[PET-MAD-S 1.6 (machine-learned potential)] Ti₃InAl₂ in P4/mmm (remark: without LO-TO splitting): highest optical phonon frequency at Γ = 325 cm⁻¹